Simulation summary

DFT (r2SCAN) run on Pt2YLaGe4 [Immm] finished: formation enthalpy = -1.00 eV/atom
r2SCAN+rVV10 run on HgGaAlTe4 [I-4] finished: formation enthalpy = -0.40 eV/atom
r2SCAN+U run on FeMgCa2O6 [C2/m] finished: formation enthalpy = -2.29 eV/atom
DFT (r2SCAN) run on V5Mo2Al [I4/mmm] finished: formation enthalpy = -0.16 eV/atom